A recoiling C atom in SiC (space group No. 216) (PKA coordinated by 4 Si, 184-atom supercell, 0 K, recoil direction [-0.2 -1 -0.57], 29° from the direction to a bonded neighbor, impact parameter 0.9 Å with the Si atom 1.6 Å ahead, single trajectory, PKA energy 35.7 eV) was studied in r²SCAN molecular dynamics, where its distance of the struck atom from its site (at 24.54 fs) equals 2.32 Å, its distance of the struck atom from its site (at 36.86 fs) equals 2.45 Å, its distance of the struck atom from its site (at 56.19 fs) equals 2.59 Å, its distance of the struck atom from its site (at 80.79 fs) equals 2.50 Å, its distance of the struck atom from its site (at 121.63 fs) equals 1.87 Å and its distance of the struck atom from its site (at 181.05 fs) equals 2.04 Å. Within r²SCAN molecular dynamics, a recoiling O atom in HfO2 (hafnium oxide) (baddeleyite-type P2_1/c (a < b < c, β = 99°), 4-fold coordinated by Hf, 192 atoms, T = 0 K, PKA direction ~3° from a bond line, directed away from the bonded atom, 43° from the direction toward a bonded neighbour, 129° from c, passing 0.9 Å from the O atom 3.7 Å ahead, one run at E_PKA = 35.7 eV) is found to have a distance of the struck atom from its site (at 2.71 fs) of 0.56 Å, a distance of the struck atom from its site (at 3.81 fs) of 0.77 Å, a distance of the struck atom from its site (at 5.49 fs) of 1.09 Å, a distance of the struck atom from its site (at 8.5 fs) of 1.61 Å, a distance of the struck atom from its site (at 12.46 fs) of 2.25 Å and a distance of the struck atom from its site (at 18.64 fs) of 3.23 Å. Within r²SCAN molecular dynamics, a recoiling S atom in MoS2 (molybdenum sulfide) (polytype 2H, knock-on atom with 3 bonds to Mo, 150-atom box at 0 K, r2SCAN+rVV10 cell parameters, knock-on direction roughly 3° from [10-10] and 65° away from heading toward a bonded neighbor, Mo atom 3.7 Å ahead lying 1.4 Å off the launch axis, initial kinetic energy 15.7 eV, one simulation) is found to have a distance of the struck atom from its site (at 3.48 fs) of 0.34 Å, a distance of the struck atom from its site (at 5.86 fs) of 0.56 Å, a distance of the struck atom from its site (at 8.33 fs) of 0.78 Å, a distance of the struck atom from its site (at 12.26 fs) of 1.12 Å, a distance of the struck atom from its site (at 18.13 fs) of 1.55 Å and a distance of the struck atom from its site (at 26.92 fs) of 2.09 Å. A recoiling Al atom in AlAs (aluminum arsenide) (space group No. 216) (10.9 eV PKA bonded to 4 As, 144-atom supercell, 0 K, recoil along [-1 1 0.2], 43° from the direction to a bonded neighbor, impact parameter 0.6 Å relative to the Al atom 4.0 Å ahead, single trajectory) was studied in r²SCAN molecular dynamics, where its distance of the struck atom from its site (at 407.23 fs) equals 4.64 Å. A recoiling F atom in AlF3 (α-AlF3 structure, bonded to 2 Al, 176-atom cell at 0 K, kicked along [-0.74 -0.26 1 0.58], 97° from pointing at a bonded neighbour, on a line that passes 0.1 Å from the F atom 2.9 Å ahead, one trajectory after a recoil of 24.8 eV) was studied in r²SCAN molecular dynamics, where its distance of the struck atom from its site (at 339.97 fs) equals 2.84 Å. Within r²SCAN molecular dynamics, a recoiling Al atom in Al2O3 (aluminum oxide) (corundum lattice, 190-atom box at 0 K, 15.7 eV transferred to an atom with 6 bonds to O, knock-on direction roughly 3° from [000-1], 61° from heading straight at a bonded atom, Al atom 3.8 Å ahead lying 0.2 Å off the initial line of flight, single simulation) is found to have a distance of the struck atom from its site (at 37.72 fs) of 2.25 Å, a distance of the struck atom from its site (at 53.31 fs) of 1.76 Å, a distance of the struck atom from its site (at 82.44 fs) of 1.07 Å, a distance of the struck atom from its site (at 119.94 fs) of 0.17 Å, a distance of the struck atom from its site (at 182.82 fs) of 0.14 Å and a distance of the struck atom from its site (at 272.82 fs) of 0.04 Å. A recoiling Si atom in SiO2 (α-quartz prototype, PKA CN = 4 (O), N = 180 atoms, T = 0 K, v0 along [-0.06 -0.94 1 0.29], 48° to a PKA→neighbor bond, impact parameter b = 1.2 Å for O 1.1 Å downrange, E_PKA = 35.7 eV, single run) was studied in r²SCAN molecular dynamics, where its distance of the struck atom from its site (at 37.63 fs) equals 3.71 Å, its distance of the struck atom from its site (at 55.69 fs) equals 4.39 Å, its distance of the struck atom from its site (at 81.59 fs) equals 5.03 Å, its distance of the struck atom from its site (at 122.85 fs) equals 5.27 Å, its distance of the struck atom from its site (at 186.17 fs) equals 4.07 Å and its distance of the struck atom from its site (at 275.55 fs) equals 3.11 Å. Within r²SCAN molecular dynamics, a recoiling Ga atom in InGaAs2 (CuAu-ordered zinc blende structure, bonded to 4 As, 144-atom cell at 0 K, kicked about 3° off [-1-1-1], 68° from pointing at a bonded neighbour, on a line that passes 2.2 Å from the In atom 3.5 Å ahead, one trajectory after a recoil of 7.57 eV) is found to have a distance of the struck atom from its site (at 5.19 fs) of 0.24 Å, a distance of the struck atom from its site (at 7.67 fs) of 0.35 Å, a distance of the struck atom from its site (at 12.74 fs) of 0.57 Å, a distance of the struck atom from its site (at 17.97 fs) of 0.80 Å, a distance of the struck atom from its site (at 26.13 fs) of 1.13 Å and a distance of the struck atom from its site (at 40.87 fs) of 1.69 Å. A recoiling B atom in BN (hexagonal BN structure, bonded to 3 N, 192-atom cell at 0 K, at r2SCAN+rVV10's lattice, kicked about 3° off [-1010], 3° from pointing at a bonded neighbour, on a line that passes 0.1 Å from the N atom 1.4 Å ahead, one trajectory after a recoil of 39.1 eV) was studied in r²SCAN molecular dynamics, where its distance of the struck atom from its site (at 2.13 fs) equals 0.53 Å, its distance of the struck atom from its site (at 3.02 fs) equals 0.68 Å, its distance of the struck atom from its site (at 4.66 fs) equals 0.72 Å, its distance of the struck atom from its site (at 6.96 fs) equals 0.60 Å, its distance of the struck atom from its site (at 10 fs) equals 0.40 Å and its distance of the struck atom from its site (at 16.06 fs) equals 0.31 Å.